{"formula": "Ta3NbC2N2", "sg": "#156", "case": "-1% [0001] uniaxial strain", "xc": "PBE", "density of states within about 0.2 eV of the Fermi level [states/eV per atom]": 0.597, "energy relative to the unstrained cell [meV/atom]": 0.922, "uniaxial stress, positive in tension [GPa]": -2.171}
{"formula": "W2In2GaC", "sg": "Amm2", "xc": "LAK", "density of states within about 0.2 eV of the Fermi level [states/eV per atom]": 0.458}
{"formula": "Pt3Cu2Hg3", "sg": "#99", "xc": "PW91", "density of states within about 0.2 eV of the Fermi level [states/eV per atom]": 0.350}
{"formula": "TiRuNiSi2", "sg": "#119", "xc": "SCAN", "density of states within about 0.2 eV of the Fermi level [states/eV per atom]": 0.542}
{"formula": "Cu2NCl", "sg": "#5", "xc": "PBEsol", "density of states within about 0.2 eV of the Fermi level [states/eV per atom]": 0.437, "mean Fermi velocity [10⁵ m/s]": 3.683}
{"formula": "1T-niobium diselenide", "case": "-0.5% biaxial strain parallel to (0001)", "xc": "LDA", "density of states within about 0.2 eV of the Fermi level [states/eV per atom]": 0.535, "mean Fermi velocity [10⁵ m/s]": 5.310}
{"formula": "WSiC2", "sg": "I-42d", "case": "-1% biaxial strain in the (001) plane", "xc": "PBEsol", "density of states within about 0.2 eV of the Fermi level [states/eV per atom]": 0.609, "energy relative to the unstrained cell [meV/atom]": 2.267, "mean in-plane stress, positive in tension [GPa]": -3.015}
{"formula": "hcp Ag", "sg": "P63/mmc", "case": "-3% biaxial strain in the (0001) plane, other dimensions held", "xc": "r²SCAN", "remark": "doubtful", "density of states within about 0.2 eV of the Fermi level [states/eV per atom]": 0.271, "energy relative to the unstrained cell [meV/atom]": 26.64}
{"formula": "TiPtSiGe", "sg": "Pmn21", "case": "+1% uniaxial strain along [100]", "xc": "SCAN", "remark": "doubtful: the average over energy may be far from the value at the Fermi level itself, and can even change the other way", "density of states within about 0.2 eV of the Fermi level [states/eV per atom]": 0.340}
{"formula": "lanthanum vanadite", "sg": "#221", "case": "under 2 GPa", "xc": "PBE", "density of states within about 0.2 eV of the Fermi level [states/eV per atom]": 0.634, "largest spin moment on one atom [μB]": 1.326, "experimental value": "LaVO3 (distorted perovskite) at ambient pressure: ordered moment 1.3 μB (for V, 4.2 K, neutron diffraction)"}
{"formula": "MnFeNi2", "sg": "Pmmm", "case": "+2% biaxial strain in the (100) plane", "xc": "PBE", "density of states within about 0.2 eV of the Fermi level [states/eV per atom]": 0.824, "spin polarisation near the Fermi level [%]": -52.75, "largest spin moment on one atom [μB]": 3.395, "energy relative to the unstrained cell [meV/atom]": 8.381, "mean in-plane stress, positive in tension [GPa]": 5.649}
{"formula": "Cd2Si2P3I3", "sg": "Cm", "xc": "rev-vdW-DF2", "density of states within about 0.2 eV of the Fermi level [states/eV per atom]": 0.220}